Simulation summary

With DFT-r2SCAN, we obtain for CuNaC2 in P4/mmm a one-dimensional r.m.s. amplitude of vibration of sodium atoms at 0 K of 0.078 Å, a one-dimensional r.m.s. amplitude of vibration of copper atoms at 0 K of 0.056 Å and a one-dimensional r.m.s. amplitude of vibration of carbon atoms at 0 K of 0.067 Å. Calculations on magnesium ferrite in Cmcm with r²SCAN+U yield a one-dimensional r.m.s. amplitude of vibration of magnesium atoms at 0 K of 0.059 Å, a one-dimensional r.m.s. amplitude of vibration of iron atoms at 0 K of 0.039 Å and a one-dimensional r.m.s. amplitude of vibration of oxygen atoms at 0 K of 0.053 Å. Calculations on Ag2F3 in C2/c with DFT-r2SCAN yield a one-dimensional r.m.s. amplitude of vibration of silver atoms at 0 K of 0.050 Å and a one-dimensional r.m.s. amplitude of vibration of fluorine atoms at 0 K of 0.082 Å. Calculations on Rh3Cr in Pm-3m with DFT-r2SCAN yield a one-dimensional r.m.s. amplitude of vibration of chromium atoms at 0 K of 0.041 Å and a one-dimensional r.m.s. amplitude of vibration of rhodium atoms at 0 K of 0.032 Å. Calculations on Re3Ba5O15Cl in P63cm with DFT-r2SCAN yield a one-dimensional r.m.s. amplitude of vibration of barium atoms at 0 K of 0.039 Å, a one-dimensional r.m.s. amplitude of vibration of rhenium atoms at 0 K of 0.031 Å, a one-dimensional r.m.s. amplitude of vibration of oxygen atoms at 0 K of 0.063 Å and a one-dimensional r.m.s. amplitude of vibration of chlorine atoms at 0 K of 0.069 Å. Calculations on Ba2Zn2P3 in C2/m with r²SCAN+rVV10 yield a one-dimensional r.m.s. amplitude of vibration of barium atoms at 0 K of 0.039 Å, a one-dimensional r.m.s. amplitude of vibration of zinc atoms at 0 K of 0.049 Å and a one-dimensional r.m.s. amplitude of vibration of phosphorus atoms at 0 K of 0.052 Å. With r²SCAN+U, we obtain for SrMn(SO4)2 in R-3 a one-dimensional r.m.s. amplitude of vibration of strontium atoms at 0 K of 0.046 Å, a one-dimensional r.m.s. amplitude of vibration of manganese atoms at 0 K of 0.046 Å, a one-dimensional r.m.s. amplitude of vibration of sulfur atoms at 0 K of 0.042 Å and a one-dimensional r.m.s. amplitude of vibration of oxygen atoms at 0 K of 0.062 Å. Calculations on magnesium tantalate in P321 with DFT-r2SCAN yield a one-dimensional r.m.s. amplitude of vibration of magnesium atoms at 0 K of 0.048 Å, a one-dimensional r.m.s. amplitude of vibration of tantalum atoms at 0 K of 0.026 Å and a one-dimensional r.m.s. amplitude of vibration of oxygen atoms at 0 K of 0.052 Å.